{"compound": "tetragonal gadolinium cobalt carbide (GdCoC)", "space_group": "P4₂/mmc", "system": "(101) surface, top layer Co, then Gd", "method": "r2SCAN meta-GGA", "vacuum work function [eV]": 2.91}
{"compound": "orthorhombic IrAg₂Zn₃ intermetallic", "space_group": "Cmmm", "method": "r2SCAN meta-GGA", "DOS at the Fermi level (SOC included) [per eV per atom]": 0.24}
{"compound": "scheelite-type yttrium vanadate", "system": "N at the O position (N_O), at the defect's most favorable μ limit", "method": "r²SCAN with HSE06 band edges", "remark": "further charges may be stable", "formation energy (charge +3, Fermi level at VBM) [eV]": -1.57, "formation energy (charge +2, Fermi level at VBM) [eV]": -0.43, "formation energy (charge +1, Fermi level at VBM) [eV]": 1.14, "formation energy (charge 0, Fermi level at VBM) [eV]": 2.89, "formation energy (charge -1, Fermi level at VBM) [eV]": 5.02}
{"compound": "cubic ZrCoIrIn intermetallic", "space_group": "F-43m", "system": "(100) surface, top layer ZrIn, then CoIr", "method": "r2SCAN meta-GGA", "vacuum work function [eV]": 3.83}
{"compound": "HfO2", "space_group": "Pca21", "system": "interstitial H", "method": "r²SCAN with HSE06 band edges", "charge-state transition level (+1/-1) referenced to the VBM [eV]": 3.90, "charge-state transition level (+1/-1) under the CBM [eV]": 2.18}
{"compound": "monoclinic Br₂Cl₂NbORb", "space_group": "C2", "method": "r²SCAN+rVV10", "energy above the hull (EAH) [meV/atom]": 13, "cohesive energy per atom [eV per atom]": 4.20, "crystal density [g/cm3]": 3.74}
{"compound": "orthorhombic ordered Ga₀.₂₅Al₀.₇₅N", "space_group": "Pmn2₁", "system": "(100) surface, top layer GaAlN₂, then Al₂N₂, from the bulk band edges", "method": "r2SCAN meta-GGA", "CBM depth below vacuum [eV]": 2.09}
{"compound": "tetragonal lanthanum rhodium phosphide (LaRhP)", "space_group": "I4₁md", "system": "(101) surface, top layer La, then P", "method": "r2SCAN meta-GGA", "vacuum work function [eV]": 2.43}
{"compound": "rhombohedral MgSe (magnesium selenide)", "space_group": "R3m", "system": "(01-12) surface, top layer half a layer of Mg, then Se, from the bulk band edges", "method": "HSE06 hybrid DFT", "CBM depth below vacuum [eV]": 3.96}
{"compound": "rhombohedral cesium ytterbium sulfide (CsYbS₂)", "space_group": "R-3m", "system": "(10-11) surface, top layer half a layer of Cs, then S", "method": "r²SCAN+rVV10", "local moment on the ytterbium atoms nearest the surface [μB]": 0.74}
{"compound": "rhombohedral NpO₂F₂ (neptunyl difluoride)", "space_group": "R-3m", "method": "HSE06 hybrid DFT", "calculated E_g (1L) [eV]": 3.60}
{"compound": "triclinic ordered In₀.₅Ga₁.₅O₃", "space_group": "P-1", "system": "Ga antisite on the In site (GaIn)", "method": "r²SCAN with HSE06 band edges", "zero-phonon energy for electron capture at a centre of charge +1 [eV]": 2.98, "reorganization energy for electron capture by the q = +1 defect [eV]": 1.11, "mean phonon energy ħω for electron capture at q = +1 [meV]": 54, "lower bound on the Huang–Rhys factor S for electron capture in charge state +1": 20.6, "classical electron capture barrier for charge state +1 [eV]": 0.79, "luminescence band maximum for radiative capture of an electron by the defect with charge +1 [eV]": 1.87}
{"compound": "monoclinic Ba₃CuAu intermetallic", "space_group": "C2/m", "method": "r²SCAN+rVV10", "formation energy from the elements [eV per atom]": -0.29}
{"compound": "rhombohedral CdN₃O₆Tl", "space_group": "R3", "system": "Cd antisite on the Tl site (CdTl)", "method": "r²SCAN with HSE06 band edges", "unpaired electron number in the q = +1 state": 0.00, "unpaired electron number in the q = 0 state": 1, "unpaired electron number in the q = -1 state": 0.00}
{"compound": "tetragonal spinel cupric chromite", "system": "(101) surface, top layer Cu, then 2 O, from the bulk band edges", "method": "r2SCAN meta-GGA", "VBM depth below vacuum [eV]": 6.03}
{"compound": "ScVO4", "space_group": "Cmcm", "system": "interstitial H, in the growth that favours it most", "method": "r²SCAN with HSE06 band edges", "formation energy (charge +1, Fermi level at VBM) [eV]": -2.44, "formation energy (charge 0, Fermi level at VBM) [eV]": 1.01, "formation energy (charge -1, Fermi level at VBM) [eV]": 6.37}